Mg24Zn4V3MoO32 (space group P4/mmm)
functional: r2SCAN+U
incompressibility: 172 GPa

indium tin sulfide InSn2S6 (space group P-3m1)
functional: r2SCAN+rVV10
incompressibility: 32 GPa